Relaxed structures from a DFT study of Pd on Al's site in Al7BN8 (Cm)

They can include metastable forms and reference structures, such as a clean host or a free molecule. Learned potentials proposed many of the starting structures, and made any amorphous part.

A periodic cell (Al41B6N48Pd, charge +2, atomic moments summing to 0.8 μB), relaxed in r2SCAN with forces of up to 0.21 eV/Å left:
96
Lattice="9.7657 0 0.0055 4.8829 -9.1373 0.0027 -0.0177 0 -10.5579" pbc="T T T"
N 12.903 -6.1 -10.528
N 8.022 -3.031 -10.542
Al 9.897 -3.037 -10.538
N 5.53 -7.614 -9.633
Pd 7.557 -7.57 -9.587
N 10.265 -7.571 -9.623
Al 12.232 -7.571 -9.633
Al 2.504 -4.597 -9.635
N 10.389 -4.585 -9.637
N 5.485 -4.533 -9.638
Al 7.349 -4.474 -9.632
Al 7.378 -1.552 -9.632
Al 2.454 -1.525 -9.598
N 5.493 -1.545 -9.628
N 10.359 -1.484 -9.621
Al 4.951 -4.581 -7.853
Al 9.843 -4.567 -7.859
Al 4.958 -7.621 -7.811
Al 9.899 -7.633 -7.791
N 12.804 -7.513 -7.815
N 3.038 -4.704 -7.792
N 7.935 -4.5 -7.834
N 7.907 -1.674 -7.787
Al 9.82 -1.554 -7.84
Al 4.951 -1.521 -7.848
N 3.029 -1.409 -7.782
N 7.946 -7.828 -7.605
N 5.538 -6.097 -6.992
N 10.603 -6.088 -7.007
B 12.228 -6.066 -6.977
Al 2.494 -3.065 -6.966
N 10.422 -3.059 -6.993
N 5.708 -3.048 -7.012
B 7.315 -2.997 -6.967
N 0.817 -0.027 -7.003
N 5.554 -0.021 -6.982
Al 7.393 -0.02 -6.972
Al 7.361 -6.05 -6.939
B 2.425 -0.084 -6.937
N 12.746 -6.092 -5.4
N 7.861 -3.042 -5.412
N 2.981 -0.018 -5.384
Al 4.875 -6.092 -5.27
Al 5.012 -3.045 -5.252
Al 9.764 -3.047 -5.276
Al 4.888 -0.014 -5.263
N 8.02 -0.001 -5.253
N 8.032 -6.094 -5.247
Al 9.909 -6.087 -5.246
N 3.14 -3.047 -5.248
Al 0.121 -0.008 -5.244
N 5.499 -7.592 -4.363
Al 7.373 -7.585 -4.376
N 10.379 -7.643 -4.363
Al 12.258 -7.648 -4.372
N 5.501 -4.594 -4.364
Al 7.375 -4.59 -4.383
Al 2.498 -4.536 -4.366
N 10.385 -4.538 -4.358
Al 2.49 -1.573 -4.355
N 5.502 -1.504 -4.35
Al 7.38 -1.487 -4.363
N 10.381 -1.552 -4.347
Al 4.945 -7.621 -2.596
Al 9.847 -7.594 -2.593
Al 9.856 -4.564 -2.589
Al 4.955 -4.538 -2.594
Al 4.968 -1.533 -2.58
Al 9.837 -1.509 -2.576
N 12.803 -7.742 -2.524
N 7.921 -7.473 -2.533
N 7.93 -4.679 -2.54
N 3.043 -4.43 -2.516
N 3.047 -1.64 -2.503
N 7.925 -1.381 -2.517
Al 7.359 -9.113 -1.759
B 12.23 -9.125 -1.75
N 5.704 -6.083 -1.768
B 7.317 -6.075 -1.814
N 5.537 -9.124 -1.713
N 10.601 -9.125 -1.749
N 10.448 -6.085 -1.735
Al 12.287 -6.088 -1.714
B 2.454 -3.043 -1.717
N 5.55 -3.041 -1.712
Al 7.387 -3.029 -1.708
N 10.597 -3.035 -1.732
N 7.894 -5.965 -0.285
N 12.738 -9.116 -0.095
N 2.988 -3.033 -0.115
Al 5.033 -6.05 -0.015
Al 9.817 -6.039 -0.037
Al 4.887 -3.033 -0.003
N 3.178 -0.07 -0.023
Al 5.097 -0.019 0
Al 9.763 -0.015 -0.008

A periodic cell (Al104B15N120Pd, charge -1, atomic moments summing to 1.6 μB), relaxed in r2SCAN with forces of up to 0.13 eV/Å left:
240
Lattice="9.7746 -9.1373 5.2844 -9.7746 -9.1373 -5.2844 4.8652 -9.1373 -10.5552" pbc="T T T"
Al 0.057 -22.858 -13.138
Al 0.058 -19.799 -13.13
N -1.849 -19.703 -13.055
Al -4.821 -16.754 -13.121
Al 0.045 -16.794 -13.104
Al 0.047 -13.711 -13.141
N -1.817 -16.991 -12.77
N 0.812 -21.332 -12.288
N 0.663 -18.304 -12.254
N -4.239 -15.235 -12.261
N 0.804 -15.238 -12.289
B -2.426 -18.28 -12.181
Al -2.397 -15.256 -12.244
N 2.971 -21.32 -10.68
N 2.967 -15.233 -10.677
N -1.917 -12.184 -10.677
N 3.114 -24.35 -10.551
N -1.919 -18.325 -10.577
Al 4.867 -15.227 -10.553
Al -0.018 -12.188 -10.561
Al 0.118 -21.327 -10.531
Al -0.023 -18.292 -10.542
N 3.131 -18.278 -10.53
Al -4.899 -15.23 -10.549
N -1.768 -15.221 -10.504
Al 0.105 -15.235 -10.533
N 3.127 -12.185 -10.539
Al 2.483 -13.674 -9.652
Al 2.487 -10.693 -9.651
N 5.311 -25.909 -9.626
Al 2.489 -22.875 -9.644
N 5.486 -22.815 -9.64
N 0.611 -19.787 -9.626
Al 2.488 -19.77 -9.645
N 5.485 -19.822 -9.634
N 0.6 -16.784 -9.638
Al 2.48 -16.789 -9.649
N -4.283 -16.73 -9.629
Al -2.399 -16.727 -9.629
N 5.486 -16.724 -9.635
N -4.286 -13.727 -9.631
Al -2.406 -13.733 -9.636
N 0.603 -13.684 -9.641
N 5.485 -13.732 -9.634
N 0.604 -10.691 -9.643
N 5.484 -10.63 -9.626
Al 4.956 -22.87 -7.86
Al 0.067 -19.817 -7.853
Al 4.951 -19.792 -7.854
Al 9.83 -19.817 -7.855
Al 4.95 -16.767 -7.857
Al 0.064 -16.743 -7.86
Al 9.833 -16.744 -7.856
Al -4.822 -13.688 -7.854
Al 0.064 -13.716 -7.864
Al 4.951 -13.694 -7.856
Al -4.826 -10.662 -7.856
Al 0.07 -10.646 -7.864
N 3.034 -22.971 -7.797
N 7.909 -22.723 -7.793
N 7.914 -19.926 -7.795
N 3.034 -19.677 -7.8
N 3.032 -16.881 -7.807
N -1.853 -16.625 -7.786
N 7.917 -16.633 -7.797
N -1.854 -13.825 -7.793
N 7.916 -13.842 -7.792
N 3.032 -13.581 -7.811
N -6.742 -10.777 -7.81
N 3.032 -10.782 -7.806
Al 4.955 -10.666 -7.846
N -1.846 -10.536 -7.806
N 3.02 -7.485 -7.778
N 0.656 -21.326 -6.988
Al 2.497 -21.326 -6.979
N 5.696 -21.328 -7.013
B 7.326 -21.328 -6.994
N 10.416 -21.331 -6.994
N 0.815 -18.278 -7.018
B 2.448 -18.28 -7.002
N 5.537 -18.278 -6.994
Al 7.378 -18.279 -6.978
N 10.578 -18.28 -7.016
N -4.069 -15.225 -7.014
B -2.438 -15.227 -6.994
N 0.652 -15.229 -7.003
Al 2.493 -15.231 -6.997
N 5.701 -15.233 -7.016
B 7.334 -15.235 -6.997
N 10.42 -15.233 -6.994
B -7.321 -12.168 -6.995
N -4.235 -12.174 -6.993
Al -2.394 -12.175 -6.983
N 0.815 -12.181 -7.025
B 2.448 -12.175 -7.012
N 5.536 -12.187 -6.989
Al 7.379 -12.195 -6.969
N 5.694 -9.152 -6.975
N -4.051 -9.131 -7.026
B -2.429 -9.134 -7.008
N 0.657 -9.14 -6.993
Al 2.498 -9.137 -6.977
N 2.977 -18.277 -5.41
N 12.732 -18.287 -5.41
N -1.913 -15.227 -5.399
N 7.87 -15.239 -5.399
N -6.799 -12.175 -5.395
N 2.973 -12.172 -5.425
N -1.907 -9.132 -5.402
N 2.975 -6.088 -5.388
N 3.132 -21.318 -5.253
Al 5.008 -21.32 -5.253
Al 0.124 -18.276 -5.26
Al 4.877 -18.276 -5.277
N 8.024 -18.278 -5.255
Al 9.905 -18.274 -5.253
Al -0.013 -15.228 -5.287
N 3.133 -15.227 -5.278
Al 5.011 -15.231 -5.261
Al 9.773 -15.237 -5.272
Al -4.901 -12.169 -5.276
N -1.752 -12.178 -5.261
Al 0.122 -12.175 -5.268
Al 4.873 -12.189 -5.276
N -6.582 -9.207 -5.314
Al -9.772 -9.138 -5.287
Al -4.742 -9.141 -5.263
Al -0.007 -9.135 -5.279
Al 0.125 -6.092 -5.253
N 8.015 -12.2 -5.24
N 3.128 -9.137 -5.246
Al 5.006 -9.149 -5.233
N 0.609 -19.823 -4.361
Al 2.491 -19.826 -4.365
N 5.493 -19.771 -4.353
Al 7.374 -19.764 -4.365
Al -2.391 -16.786 -4.369
N 5.504 -16.779 -4.367
Al 7.383 -16.788 -4.366
N 0.608 -16.724 -4.371
Al 2.491 -16.717 -4.386
N 10.401 -16.729 -4.355
Al 12.301 -16.718 -4.361
N -4.277 -13.674 -4.363
Al -2.396 -13.668 -4.372
N 0.604 -13.726 -4.381
Al 2.485 -13.723 -4.414
N 5.505 -13.686 -4.366
Al 7.382 -13.692 -4.361
N 10.381 -13.737 -4.35
N -4.255 -10.687 -4.35
Al -2.384 -10.69 -4.365
N 0.613 -10.633 -4.361
Al 2.495 -10.63 -4.365
N -4.283 -7.587 -4.351
Al -2.395 -7.58 -4.363
N 0.612 -7.64 -4.356
Al 2.493 -7.644 -4.36
N 0.612 -4.544 -4.353
Al 2.494 -4.533 -4.359
N 5.483 -10.704 -4.337
Al 7.366 -10.729 -4.322
Al -7.276 -10.588 -4.34
Pd -7.143 -7.415 -4.223
Al 0.074 -16.755 -2.588
Al 9.857 -16.764 -2.58
Al 4.955 -16.74 -2.591
N 3.044 -16.618 -2.566
N 3.04 -13.771 -2.612
Al 0.069 -13.684 -2.598
Al 4.953 -13.715 -2.592
Al 9.845 -13.697 -2.572
Al 0.08 -10.671 -2.58
Al 4.948 -10.654 -2.565
Al 0.073 -7.6 -2.579
Al 4.956 -7.625 -2.569
Al 0.071 -4.577 -2.576
N -1.846 -16.879 -2.529
N 7.939 -16.878 -2.523
N -1.846 -13.575 -2.533
N 7.93 -13.585 -2.514
N -1.833 -10.788 -2.523
N 7.923 -10.802 -2.492
N 3.034 -10.52 -2.518
N 3.039 -7.732 -2.515
N -1.843 -7.495 -2.52
N -1.847 -4.699 -2.522
N 3.037 -4.438 -2.514
N 0.809 -15.21 -1.771
B 2.463 -15.16 -1.783
N 0.659 -18.266 -1.722
Al 2.499 -18.234 -1.702
Al -2.379 -15.227 -1.716
N 5.558 -15.231 -1.737
Al 7.392 -15.234 -1.705
N 10.591 -15.229 -1.725
B 12.223 -15.233 -1.706
B -2.426 -12.186 -1.722
N 0.663 -12.182 -1.718
Al 2.506 -12.177 -1.714
N 5.709 -12.19 -1.73
B 7.34 -12.192 -1.703
Al -2.372 -9.147 -1.7
N 0.824 -9.133 -1.735
B 2.455 -9.131 -1.716
N 5.543 -9.14 -1.709
Al 7.384 -9.142 -1.696
B -2.433 -6.097 -1.719
N 0.661 -6.089 -1.714
Al 2.502 -6.085 -1.698
Al -2.382 -3.049 -1.707
N 0.821 -3.041 -1.734
N 3.014 -15.035 -0.364
N 7.866 -12.192 -0.106
N 2.982 -9.129 -0.116
Al 0.142 -15.227 0.004
Al 4.862 -15.226 -0.028
N 8.022 -15.233 0.025
Al 0.004 -12.184 -0.001
N 3.136 -12.16 0.019
Al 5.008 -12.19 0.024
Al 9.767 -12.187 0.011
Al 0.138 -9.137 0.024
Al 4.882 -9.14 0.007
N 8.021 -9.141 0.028
N 3.139 -6.085 0.028
Al 5.015 -6.088 0.027
Al 0.142 -3.04 0.028
Al 2.503 -13.683 0.886
N 5.495 -13.74 0.921
Al 7.374 -13.748 0.918
Al 2.499 -10.686 0.916
N 5.503 -10.64 0.922
Al 7.383 -10.632 0.917
Al 2.501 -7.577 0.915
N 5.501 -7.64 0.92
Al 2.502 -4.592 0.918
Al 9.852 -10.643 2.704
N 7.932 -10.542 2.757
B 7.345 -9.142 3.559

A periodic cell (Al104B15N120Pd, charge +1), relaxed in r2SCAN with forces of up to 0.23 eV/Å left:
240
Lattice="9.7746 -9.1373 5.2844 -9.7746 -9.1373 -5.2844 4.8652 -9.1373 -10.5552" pbc="T T T"
Al 0.064 -22.867 -13.137
Al 0.061 -19.81 -13.124
N -1.852 -19.7 -13.052
Al -4.795 -16.763 -13.103
Al 0.082 -16.795 -13.064
Al 0.062 -13.711 -13.147
N -1.845 -17.021 -12.851
N 0.814 -21.337 -12.291
N -4.232 -15.236 -12.265
N 0.802 -15.237 -12.286
B -2.443 -18.323 -12.182
N 0.662 -18.312 -12.248
Al -2.405 -15.232 -12.219
N 2.976 -21.334 -10.682
N 2.966 -15.235 -10.683
N -1.914 -12.198 -10.693
N -1.916 -18.322 -10.607
Al -0.012 -12.189 -10.564
N 3.164 -24.385 -10.537
Al 0.127 -21.338 -10.531
Al -0.014 -18.304 -10.53
N 3.133 -18.285 -10.531
Al -4.903 -15.236 -10.548
N -1.755 -15.244 -10.513
Al 0.123 -15.236 -10.521
N 3.127 -12.182 -10.54
Al 2.487 -13.674 -9.651
N 5.551 -25.886 -9.619
Al 2.502 -22.89 -9.648
N 5.498 -22.816 -9.642
N 0.616 -19.796 -9.626
Al 2.493 -19.78 -9.644
N 5.493 -19.83 -9.643
N 0.605 -16.791 -9.638
Al 2.488 -16.794 -9.648
N -4.282 -16.734 -9.635
Al -2.401 -16.74 -9.623
N 5.49 -16.727 -9.641
N -4.28 -13.737 -9.638
Al -2.4 -13.744 -9.638
N 0.605 -13.682 -9.642
N 5.489 -13.729 -9.64
N 0.611 -10.689 -9.647
Al 2.493 -10.692 -9.649
N 5.487 -10.626 -9.623
Al 4.955 -22.868 -7.861
Al 0.071 -19.824 -7.853
Al 4.954 -19.796 -7.865
Al 9.837 -19.817 -7.856
Al 4.952 -16.773 -7.864
Al 0.068 -16.749 -7.858
Al 9.84 -16.748 -7.856
Al -4.82 -13.694 -7.859
Al 0.067 -13.719 -7.863
Al 4.95 -13.702 -7.862
Al -4.816 -10.673 -7.874
Al 0.07 -10.65 -7.869
N 3.041 -22.979 -7.8
N 7.922 -22.771 -7.824
N 7.917 -19.944 -7.805
N 3.039 -19.685 -7.802
N 3.035 -16.886 -7.808
N -1.851 -16.632 -7.791
N 7.922 -16.639 -7.804
N -1.852 -13.832 -7.801
N 7.922 -13.847 -7.798
N 3.033 -13.582 -7.812
N -6.733 -10.769 -7.799
N 3.03 -10.787 -7.806
Al 4.943 -10.682 -7.843
N -1.85 -10.535 -7.808
N 3.056 -7.502 -7.809
N 0.66 -21.333 -6.989
Al 2.5 -21.329 -6.981
N 5.705 -21.333 -7.019
B 7.323 -21.317 -6.993
N 10.418 -21.334 -6.998
N 0.82 -18.285 -7.021
B 2.451 -18.284 -7.007
N 5.544 -18.286 -7.004
Al 7.383 -18.285 -6.989
N 10.594 -18.283 -7.011
N -4.069 -15.229 -7.02
B -2.437 -15.234 -6.998
N 0.654 -15.233 -7.007
Al 2.495 -15.233 -7.003
N 5.707 -15.239 -7.027
B 7.336 -15.242 -7.003
N 10.433 -15.239 -6.989
B -7.324 -12.173 -7
N -4.233 -12.178 -6.998
Al -2.391 -12.183 -6.989
N 0.816 -12.182 -7.028
B 2.447 -12.181 -7.01
N 5.541 -12.195 -6.996
Al 7.381 -12.212 -6.966
N 5.696 -9.167 -6.979
N -4.064 -9.13 -7.04
B -2.435 -9.135 -7.022
N 0.65 -9.14 -6.994
Al 2.495 -9.144 -6.982
N 2.98 -18.281 -5.413
N 12.771 -18.268 -5.39
N -1.911 -15.23 -5.404
N 7.868 -15.242 -5.404
N -6.792 -12.16 -5.399
N 2.974 -12.174 -5.422
N -1.944 -9.127 -5.398
N 2.975 -6.095 -5.398
N 3.134 -21.325 -5.253
Al 5.011 -21.329 -5.258
Al 0.125 -18.281 -5.266
Al 4.88 -18.283 -5.291
N 8.022 -18.286 -5.263
Al 9.896 -18.28 -5.258
Al -0.012 -15.23 -5.294
N 3.136 -15.226 -5.282
Al 5.013 -15.234 -5.274
Al 9.765 -15.239 -5.277
Al -4.891 -12.184 -5.281
N -1.756 -12.182 -5.264
Al 0.12 -12.179 -5.274
Al 4.874 -12.191 -5.284
N -6.605 -9.185 -5.311
Al -4.708 -9.159 -5.284
Al -9.741 -9.139 -5.289
Al -0.022 -9.133 -5.281
N 3.124 -9.135 -5.255
Al 0.118 -6.095 -5.259
N 8.024 -12.201 -5.244
Al 4.997 -9.151 -5.233
N 0.616 -19.824 -4.358
Al 2.495 -19.827 -4.376
N 5.498 -19.778 -4.365
Al 7.379 -19.772 -4.372
Al -2.392 -16.787 -4.376
N 5.503 -16.785 -4.381
Al 7.382 -16.794 -4.379
N 0.612 -16.728 -4.379
Al 2.492 -16.718 -4.407
N 10.388 -16.735 -4.356
Al 12.264 -16.725 -4.363
N 10.395 -13.75 -4.354
N -4.274 -13.681 -4.364
Al -2.393 -13.676 -4.375
N 0.605 -13.728 -4.384
Al 2.485 -13.727 -4.417
N 5.506 -13.689 -4.377
Al 7.383 -13.693 -4.367
N -4.27 -10.688 -4.353
Al -2.387 -10.703 -4.362
N 0.6 -10.632 -4.369
Al 2.484 -10.627 -4.376
Al -2.414 -7.574 -4.362
N 0.598 -7.641 -4.36
Al 2.483 -7.648 -4.365
N 0.604 -4.549 -4.357
Al 2.488 -4.538 -4.364
N 5.487 -10.704 -4.348
Al 7.369 -10.732 -4.33
Al -7.288 -10.625 -4.32
N -4.4 -7.573 -4.348
Pd -7.031 -7.499 -4.267
Al 0.068 -16.756 -2.605
Al 9.846 -16.768 -2.58
Al 4.959 -16.738 -2.614
N 3.045 -16.613 -2.574
N 3.043 -13.793 -2.595
Al 0.067 -13.683 -2.608
Al 4.963 -13.709 -2.61
Al 9.852 -13.702 -2.577
Al 0.078 -10.672 -2.586
Al 4.95 -10.652 -2.575
Al 0.065 -7.604 -2.583
Al 4.953 -7.627 -2.573
Al 0.071 -4.579 -2.578
N -1.841 -16.882 -2.532
N 7.929 -16.884 -2.528
N -1.844 -13.584 -2.53
N 7.935 -13.587 -2.521
N -1.838 -10.795 -2.525
N 7.926 -10.802 -2.5
N 3.034 -10.525 -2.531
N 3.035 -7.734 -2.523
N -1.869 -7.498 -2.529
N -1.85 -4.701 -2.525
N 3.036 -4.433 -2.517
Al 2.488 -18.229 -1.751
N 0.82 -15.216 -1.788
B 2.458 -15.176 -1.821
N 5.561 -15.23 -1.756
N 0.661 -18.259 -1.724
Al -2.366 -15.236 -1.709
Al 7.398 -15.232 -1.72
N 10.597 -15.238 -1.73
B 12.231 -15.229 -1.71
B -2.424 -12.197 -1.722
N 0.665 -12.185 -1.727
Al 2.504 -12.174 -1.73
N 5.711 -12.19 -1.74
B 7.345 -12.188 -1.714
Al -2.366 -9.16 -1.695
N 0.82 -9.136 -1.743
B 2.453 -9.133 -1.727
N 5.543 -9.142 -1.715
Al 7.385 -9.146 -1.697
B -2.429 -6.093 -1.715
N 0.654 -6.093 -1.719
Al 2.497 -6.088 -1.704
Al -2.38 -3.048 -1.709
N 0.825 -3.039 -1.736
N 2.998 -15.118 -0.353
Al 4.897 -15.187 -0.062
N 7.867 -12.188 -0.113
N 2.984 -9.136 -0.127
Al 0.18 -15.209 -0.019
N 7.999 -15.236 0.023
Al 0.006 -12.182 -0.012
N 3.15 -12.177 0
Al 5.027 -12.178 0.014
Al 9.768 -12.186 0.008
Al 0.143 -9.14 0.019
Al 4.884 -9.138 0.001
N 8.024 -9.142 0.027
Al 0.003 -6.092 0
N 3.14 -6.086 0.019
Al 5.017 -6.093 0.022
Al 0.138 -3.041 0.022
N 5.499 -13.734 0.911
Al 7.385 -13.735 0.915
Al 2.497 -13.647 0.889
Al 2.506 -10.69 0.902
N 5.504 -10.636 0.921
Al 7.386 -10.629 0.917
Al 2.505 -7.581 0.908
N 5.502 -7.642 0.919
Al 2.504 -4.6 0.918
Al 9.85 -10.645 2.703
N 7.936 -10.538 2.761
B 7.36 -9.137 3.554

A periodic cell (Al104B15N120Pd, charge +3), relaxed in r2SCAN:
240
Lattice="9.7746 -9.1373 5.2844 -9.7746 -9.1373 -5.2844 4.8652 -9.1373 -10.5552" pbc="T T T"
Al -4.986 -16.595 -13.175
Al 0.055 -22.879 -13.139
N -1.779 -19.762 -12.989
N -2.798 -17.449 -12.676
N 0.824 -21.363 -12.285
N 0.673 -18.288 -12.251
Al -2.559 -15.497 -12.202
N -4.339 -15.168 -12.242
N 0.95 -15.128 -12.19
B -2.09 -18.601 -12.08
N 2.976 -21.346 -10.675
N -1.981 -12.137 -10.705
N -1.825 -18.405 -10.607
N -1.781 -15.279 -10.563
N 2.981 -15.129 -10.637
Al -0.055 -12.181 -10.584
N 3.129 -24.377 -10.537
Al 0.133 -21.351 -10.526
Al 0.076 -18.306 -10.511
N 3.128 -18.285 -10.524
Al -4.97 -15.216 -10.526
Al 0.085 -15.232 -10.505
N 3.083 -12.143 -10.529
Al -2.451 -13.762 -9.668
N 0.577 -10.69 -9.665
N 5.478 -25.85 -9.636
Al 2.483 -22.884 -9.636
N 5.494 -22.818 -9.629
N 0.633 -19.812 -9.617
Al 2.504 -19.796 -9.621
N 5.463 -19.829 -9.626
Al -2.396 -16.762 -9.617
N 0.608 -16.772 -9.634
Al 2.49 -16.773 -9.648
N -4.272 -16.719 -9.642
N 5.459 -16.715 -9.637
N -4.32 -13.727 -9.628
N 0.555 -13.666 -9.636
N 5.48 -13.702 -9.632
Al 2.447 -13.593 -9.574
Al 2.458 -10.652 -9.64
N 5.491 -10.609 -9.619
N 8.064 -23.717 -8.223
Al 4.95 -22.796 -7.85
Al 4.898 -19.727 -7.864
Al 4.922 -16.731 -7.856
Al 9.819 -16.749 -7.857
Al 0.027 -13.712 -7.853
Al 4.944 -13.668 -7.852
Al 0.046 -10.657 -7.88
Al 4.917 -10.657 -7.878
N 3.027 -22.938 -7.791
Al 0.062 -19.82 -7.844
Al 9.795 -19.828 -7.844
N 3.012 -19.668 -7.782
N 3.011 -16.86 -7.81
N -1.86 -16.652 -7.803
Al 0.059 -16.745 -7.847
N 7.901 -16.611 -7.807
N 7.91 -13.854 -7.795
N -1.884 -13.845 -7.832
Al -4.854 -13.698 -7.842
N 3.024 -13.55 -7.778
N -6.763 -10.772 -7.771
N 3.024 -10.759 -7.801
Al -4.853 -10.667 -7.842
N -1.872 -10.556 -7.821
N 2.939 -7.452 -7.821
N 7.845 -19.909 -7.725
N 5.557 -8.968 -7.083
N 10.306 -21.41 -7.047
N 0.636 -21.326 -6.976
Al 2.468 -21.311 -6.964
N 5.696 -21.235 -6.966
N 0.797 -18.278 -7.015
B 2.421 -18.273 -6.99
N 10.554 -18.294 -7.009
N 5.509 -18.241 -6.991
Al 7.337 -18.187 -6.961
N -4.092 -15.238 -7.021
B -2.464 -15.24 -7.002
N 0.633 -15.221 -7.006
Al 2.473 -15.217 -6.987
N 5.687 -15.205 -7.018
B 7.317 -15.221 -7
N 10.41 -15.247 -6.986
B -7.343 -12.16 -6.978
N -4.257 -12.184 -6.994
Al -2.417 -12.202 -7.002
N 0.803 -12.178 -7.027
B 2.433 -12.174 -6.982
N 5.549 -12.14 -6.996
B -2.442 -9.172 -7.028
N -4.092 -9.137 -7.014
N 0.64 -9.145 -7.024
Al 2.468 -9.124 -6.99
Al 7.385 -12.267 -6.933
B 7.153 -20.885 -6.757
N -1.904 -9.214 -5.505
N 2.946 -18.275 -5.411
N 12.741 -18.251 -5.384
N -1.932 -15.24 -5.42
N 7.842 -15.234 -5.403
N -6.795 -12.152 -5.371
N 2.969 -12.17 -5.411
N 2.917 -6.086 -5.378
Al 0.093 -18.28 -5.259
Al 4.839 -18.258 -5.275
Al 9.854 -18.272 -5.259
Al -0.031 -15.231 -5.29
N 3.116 -15.227 -5.271
Al 4.991 -15.22 -5.262
Al 9.737 -15.23 -5.278
Al -4.897 -12.186 -5.273
N -1.766 -12.213 -5.283
Al 0.109 -12.197 -5.274
Al 4.867 -12.171 -5.28
Al -0.002 -9.17 -5.311
N 3.116 -9.134 -5.265
Al 0.13 -6.091 -5.256
N 3.087 -21.316 -5.23
Al 4.942 -21.31 -5.202
N 7.98 -18.266 -5.25
N 8.027 -12.225 -5.226
N -6.664 -9.133 -5.235
Al -4.756 -9.134 -5.246
Al 4.976 -9.108 -5.227
Al -2.302 -7.678 -4.558
Al -2.42 -16.79 -4.381
N 5.479 -16.769 -4.369
Al 7.355 -16.77 -4.359
N 0.58 -16.73 -4.376
Al 2.46 -16.72 -4.401
N 10.339 -16.73 -4.365
Al 12.199 -16.71 -4.384
N -4.29 -13.689 -4.363
Al -2.406 -13.696 -4.379
N 0.601 -13.735 -4.38
Al 2.479 -13.733 -4.392
N 5.489 -13.669 -4.372
N -4.268 -10.682 -4.355
Al -2.378 -10.727 -4.39
N 0.598 -10.651 -4.37
N 5.5 -10.666 -4.369
Al 2.479 -10.635 -4.367
N 0.574 -7.664 -4.381
Al 2.448 -7.655 -4.359
N -4.275 -7.573 -4.353
N 0.583 -19.818 -4.344
Al 2.459 -19.812 -4.348
N 5.453 -19.756 -4.342
Al 7.326 -19.718 -4.323
N 10.38 -13.755 -4.343
Al 7.365 -13.702 -4.35
Al 7.379 -10.777 -4.296
Al -7.284 -10.616 -4.314
N 0.559 -4.54 -4.332
Al 2.443 -4.528 -4.337
Pd -7.096 -7.459 -4.132
N -1.909 -7.892 -2.749
Al -4.853 -4.725 -2.673
Al 0.041 -16.772 -2.603
Al 9.824 -16.76 -2.582
Al 4.941 -16.746 -2.598
N 3.02 -16.649 -2.578
N 3.041 -13.829 -2.565
Al 0.071 -13.711 -2.607
Al 4.953 -13.719 -2.596
Al 9.825 -13.688 -2.572
Al -4.725 -10.691 -2.57
Al 0.091 -10.72 -2.59
Al 4.942 -10.651 -2.579
Al -0.008 -7.675 -2.615
Al -3.836 -7.576 -2.558
Al 4.936 -7.634 -2.571
N -1.875 -16.898 -2.532
N 7.911 -16.884 -2.525
N -1.845 -13.635 -2.534
N 7.914 -13.58 -2.513
N -1.833 -10.938 -2.536
N 7.917 -10.807 -2.486
N 3.027 -10.55 -2.517
N 3.016 -7.758 -2.523
Al 0.084 -4.573 -2.544
N 2.999 -4.444 -2.497
N -1.846 -4.645 -2.436
B 2.457 -15.278 -1.82
N 0.812 -15.246 -1.784
N 0.633 -18.267 -1.715
Al 2.465 -18.241 -1.701
Al -2.392 -15.255 -1.713
N 5.554 -15.238 -1.748
Al 7.386 -15.224 -1.721
N 10.566 -15.216 -1.731
B 12.172 -15.2 -1.71
B -2.406 -12.262 -1.74
N 0.672 -12.218 -1.712
Al 2.51 -12.209 -1.697
N 5.693 -12.185 -1.738
B 7.327 -12.191 -1.702
Al -2.308 -9.369 -1.687
N 0.802 -9.169 -1.746
B 2.433 -9.158 -1.724
Al 7.365 -9.153 -1.69
N 5.524 -9.144 -1.709
N 0.597 -6.145 -1.739
Al 2.458 -6.116 -1.709
Al -2.459 -2.98 -1.692
N 0.808 -3.033 -1.713
B -2.472 -5.624 -1.437
N 3.026 -15.197 -0.363
N 7.849 -12.184 -0.097
N 2.951 -9.156 -0.107
Al 0.01 -18.259 0.001
Al 0.134 -15.189 -0.038
Al 4.914 -15.218 -0.036
N 8.027 -15.233 0.014
Al 0.002 -12.191 -0.005
Al 5.021 -12.194 0.025
Al 9.743 -12.175 0.019
Al 0.148 -9.137 0.019
Al 4.852 -9.143 0.005
N 7.993 -9.148 0.031
Al 0.022 -6.066 0.008
N 3.106 -6.09 0.015
Al 4.989 -6.098 0.02
Al 0.111 -3.021 0.031
N 3.134 -12.225 0.067
Al 2.489 -13.798 0.808
N 5.549 -13.743 0.887
Al 7.402 -13.744 0.921
Al 2.467 -10.72 0.923
N 5.455 -10.639 0.937
Al 7.347 -10.628 0.92
Al 2.482 -7.582 0.911
N 5.473 -7.645 0.919
Al 2.495 -4.592 0.916
Al 9.82 -10.647 2.714
N 7.891 -10.524 2.767
B 7.33 -9.127 3.545
